Calculated properties

formula & space group & system & method & remark & result \\
\hline
gaseous BCl2 & - & name: boron dichloride & binary-encounter-Bethe (BEB) theory on G0W0 levels//ωB97X-D3(BJ) & not checked against measurements & electron-impact ionization rate coefficient (Maxwellian electrons, kT = 2 eV) 2e-16 m³/s; electron-impact ionization rate coefficient (Maxwellian electrons, kT = 3 eV) 1.6e-15 m³/s; electron-impact ionization rate coefficient (Maxwellian electrons, kT = 5 eV) 1.1e-14 m³/s; electron-impact ionization rate coefficient (Maxwellian electrons, kT = 10 eV) 5.9e-14 m³/s \\
Si & P6₃/mmc & hexagonal-diamond structure, in shear on (10-10) along [-12-10], other stresses relaxed & RPBE & the same calculation in r2SCAN missed its lab check & ideal shear strength (first peak of the true stress) 9.50 GPa \\
incoming H atom adsorbed on Mo(110) with 10.7 CO per nm² already on the surface & - & periodic surface cell of 1.12 square nanometres & optB88-vdW//rev-vdW-DF2 & the same calculation in rev-vdW-DF2 missed its lab check on clean surfaces & formation energy (against H2(g)) -0.44 eV; change in adsorption energy from the clean surface (positive if weaker) 0.23 eV \\
scission of surface-bound CH₃CO into surface-bound CH₃ and CO on Rh(111) predosed with O to 11.9 atoms/nm² & - & periodic surface cell of 1.01 square nanometres & harmonic transition-state theory on r²SCAN+rVV10//rev-vdW-DF2 & the same calculation in rev-vdW-DF2 missed its lab check on clean surfaces' barriers; the slab's lower magnetic state isn't used & log10 of the forward rate constant in s⁻¹ (200 °C) -0.3; log10 of the forward rate constant in s⁻¹ (300 °C) 2.0; log10 of the forward rate constant in s⁻¹ (400 °C) 3.6; log10 of the backward rate constant in s⁻¹ (300 °C, per site at unit coverages) -3.1 \\
the reaction Ni(tmeda)Cl2* → Ni(CH3N(CH2)CH2CH2N(CH3)CH3)Cl2* + H* on Ni/Si-terminated NiSi(111) precovered with 3.9 I per nm² & - & 1.54 nm² cell, tmeda: tetramethylethylenediamine & rev-vdW-DF2 & this method missed its lab check on clean surfaces' barriers; the barrier may be too high, as the path starts above the reactants' lowest state; the barrier may be too low, as DFT didn't follow the whole path; it binds differently on the clean surface & energy of the transition state less that on the clean surface, both relative to the gas 0.86 eV \\
nickel interstitial in hydrogenated SiCN glass, 21 at.% hydrogen & - & q = 0, average of the lowest-energy sites of the cells & r²SCAN & the glass is a bond-switching model; the guest binds to a flaw of the glass in some cells & Bader charge of Ni -0.11 e; net spin moment 0.0 μB \\
gas-phase ion-pair formation e⁻ + In(NH2)(NHtBu)2 → In(NH2)(NHtBu)⁻ + NHtBu⁺ (rearranged) + e⁻ & - & - & B2GP-PLYP-D3(BJ)//ωB97X-D3(BJ) & not checked against measurements & thermochemical threshold energy at 0 K 5.86 eV \\
In-Ga-Zn oxide (amorphous, 1:1:2 metal atomic ratio) & - & Ga atom (bonded to 4 O; 3.65 Å from the defect) at an O vacancy holding one H (charge -1; as H on metal; the missing O was bonded to 1 In, 1 Ga and 2 Zn; nearest metals In at 1.6 Å, Ga at 1.6 Å, Zn at 2.5 Å, Ga at 2.9 Å and Zn at 2.9 Å) & HSE06 on r²SCAN geometries & such values missed their lab check; a learned potential made the glass; metals trap two of the electrons, and in HSE06 such forms are almost never as stable as charge +1 & quadrupole coupling C_Q of ⁷¹Ga -16.9 MHz \\
the reaction Ni(CH3)Cl* + H* → NiCl* + CH4* on Ni(111) & - & - & r²SCAN+rVV10//rev-vdW-DF2 & this method puts whole depositions too far uphill & reaction energy (each species adsorbed separately) 0.30 eV \\
hydroxylated monoclinic HfO₂ (1̄11) facet with 2.3 terminal OH and 2.3 μ-OH groups per nm² & - & N atom (in C8H20N2OTa; bonded to C and Ta, and to Hf of the surface) of the adsorbed product of the step O-Ta(NtBu)(NEt2)2* + H2O → O-Ta(NtBu)(NEt2)(OH)* + HNEt2 (earlier: Ta(NtBu)(NEt2)3 binds at O-H and loses NEt2 as HNEt2), at a coverage of 0.76/nm² & r²SCAN ΔSCF on r²SCAN+rVV10 geometries & its lab check passed, but had no case like this; the product may have lower forms & core-level N 1s binding energy (from the vacuum level of the adsorbate-free surface, calibrated to one measured line) 401.49 eV \\
3C-SiC & - & boron–phosphorus complex (B_{C}–P_{Si}), 3C polytype, charge +1, spin 1/2, about Cs symmetry, nucleus: C with 4 Si at 1.88 to 1.89 Å, 3.08 Å from the atom with the most spin, mean of 2 alike & HSE & probably depends on the cell's size & isotropic ¹³C hyperfine coupling a 2.23 MHz; axial ¹³C hyperfine coupling b (A∥ = a + 2b) 2.45 MHz; net spin on the atom (in its Voronoi cell) 0.021 electrons; net s spin on the atom (in its PAW sphere) 0.001 electrons; net p spin on the atom (in its PAW sphere) 0.013 electrons \\
a-In-Zn-O (cation ratio In:Zn = 5:1) & - & O atom (bonded to 4 In; 3.04 Å from the defect) at an O vacancy holding two H (charge +2; as one H on metal and a hydroxyl; the missing O was bonded to 2 In and 1 Zn; nearest metals Zn at 1.8 Å, In at 2.2 Å, In at 2.5 Å, In at 3.4 Å and In at 3.4 Å) & r²SCAN & not checked against measurements; a learned potential made the glass; without the cell's charged background, about 0.2 eV higher per unit of positive charge; with the core hole its sign may differ & initial-state O 1s binding-energy shift (relative to its element's mean in the defect-free film) 0.70 eV; initial-state O 1s binding-energy shift (relative to the same atom without the defect) 0.14 eV \\
amorphous Ga-Zn oxide (Ga:Zn = 1:5) & - & Zn atom (bonded to 4 O; 2.50 Å from the defect) at an O vacancy holding two H (charge +2; as one H on metal and a hydroxyl; the missing O was bonded to 4 Zn; nearest metals Zn at 1.9 Å, Zn at 1.9 Å, Zn at 2.3 Å, Zn at 2.9 Å and Zn at 3.1 Å) & LAK on r²SCAN geometries & such values missed their lab check; a learned potential made the glass; the sign means little, as η is near 1 & quadrupole coupling C_Q of ⁶⁷Zn 22.7 MHz \\
MgO & - & nitrogen–sodium complex (N_{O}–Na_{Mg}), charge +3, spin 1/2, about C1 symmetry, nucleus: O with 6 Mg at 1.88 to 2.21 Å, 3.13 Å from the atom with the most spin & r²SCAN on HSE06 geometries & - & quadrupole coupling eQVzz/h of ¹⁷O 0.77 MHz; net spin on the atom (in its Voronoi cell) 0.005 electrons \\
GaSb & - & antisite antimony on the gallium sublattice, in the q = +2 charge state & r²SCAN & such values missed their lab check, which had only other elements; one k-point can split like atoms by about 0.3 eV & initial-state Sb 3d binding-energy shift from the perfect crystal (one atom 0.0 Å from the defect's centre) 1.72 eV; initial-state Sb 3d binding-energy shift from the perfect crystal (mean over 4 atoms 2.8 Å from the defect's centre) 0.90 eV; initial-state Ga 2p binding-energy shift from the perfect crystal (mean over 11 atoms 4.4 Å from the defect's centre) 0.43 eV \\
β-Si₃N₄(0001) with NH₂ and NH coverages of 6.0 and 6.0 nm⁻² & - & band of the Si-N stretch of NH2 bonded to Ru and Si (one mode per cell) at the reacting site after the step Ru(chd)(CO)3 → Ru(chd)(CO)2* + CO (chd = 1,3-cyclohexadiene), slab model with a cell area of 1.5 nm² & GGA-PBEsol & such values missed their lab check in r2SCAN+rVV10; the product may have lower forms & harmonic wavenumber 754 cm-1 \\